First-principles data

Q: What does DFT (r2SCAN) give for O9PrTa3 in P21/m, no. 11 (remark: 4f moments left out)?
A: The magnetization M is 0.0 μB/atom.

Task: estimate the hybrid DFT (HSE06) result for GaLa2N3 in C2/c, no. 15.
Answer: calculated band-gap energy 2.6 eV

Task: estimate the optB86b-vdW result for Br2Pb3S2 in C2/m, no. 12.
Answer: heat of formation -0.7 eV atom⁻¹

Q: What does DFT (r2SCAN) give for the (1 0 0) surface of BiO5PbV in P-1, no. 2?
A: The surface energy γ is 0.3 J m-2.

Q: What does DFT (r2SCAN) give for the (10-2) surface of LiTi3O6 in C2/m?
A: The surface energy γ is 0.8 J m-2.

Task: estimate the r2SCAN+rVV10 result for the (10-17) surface of GaIn3O6 in R3, no. 146 (remark: may be polar).
Answer: surface energy γ 1.7 J m-2

Q: What does PBEsol, with the gap widened to HSE06's give for AlInP2 in P-4m2, no. 115?
A: The high-frequency dielectric constant with the band gap corrected to the HSE06 value is 8.3 and the ε_static (Eg widened to the HSE06 value) is 10.9.

Task: estimate the Boltzmann equation in r2SCAN+U, with Ba's mass set to 87.6 result for BaCuO6Se2 in C2/c, no. 15 (temperature: 300, mass of: Ba, mass: 87.6).
Answer: average frequency-normalised phonon broadening at room temperature from Boltzmann transport in r2SCAN+U with a modified mass for one element 3.72 %, relative coherence contribution to the lattice thermal conductivity at room temperature (BTE, r2SCAN+U, mass of one element modified) 19.44 %, four-phonon scattering fraction for heat-carrying phonons at room temperature (BTE, r2SCAN+U, one element's mass changed) 23.5 % and κ-weighted median phonon MFP at room temperature with mass substitution on one element (Boltzmann transport, r2SCAN with Hubbard U) 6.8 nm

Q: What does DFT (r2SCAN) give for BiZr5 in R32, no. 155?
A: The calculated band-gap energy is 0.0 eV.

Q: What does DFT (r2SCAN) give for Hg4MgTe5 in I-4, no. 82?
A: The D_calc is 6.92 g/cm3, the energy relative to competing phases is 10 meV/atom and the cohesive energy of the solid is 1.85 eV atom⁻¹.

Q: What does hybrid DFT (HSE06) give for BaSrO2 in R-3m?
A: The HSE06 lattice thermal conductivity in the a direction at room temperature from the phonon BTE is 3.65 W/(m·K), the b-axis lattice thermal conductivity at room temperature (HSE06, phonon BTE) is 3.65 W/(m·K), the phonon thermal conductivity along c at room temperature from Boltzmann transport calculations with the HSE06 hybrid functional is 3.60 W/(m·K), the HSE06 BTE mean free path Λ50 at 50% thermal conductivity accumulation at room temperature is 10.5 nm, the direction-averaged LTC in the isotopically pure limit at room temperature (phonon BTE at the HSE06 level) is 3.64 W/(m·K) and the proportion of heat-carrying phonon scattering due to 4-phonon interactions at room temperature (Peierls-Boltzmann equation, HSE06 hybrid functional) is 13.6 %.

Q: What does Boltzmann equation in r2SCAN give for manganese orthoborate in Pnnm, no. 58 (remark: without scattering by spins)?
A: The κL anisotropy (max/min) at room temperature from the r²SCAN phonon BTE is 1.12, the minimum over directions of the lattice thermal conductivity κl at room temperature from r2SCAN Boltzmann transport is 3.48 W/(m·K) and the mean phonon thermal conductivity at room temperature calculated with the r2SCAN functional is 3.74 W/(m·K).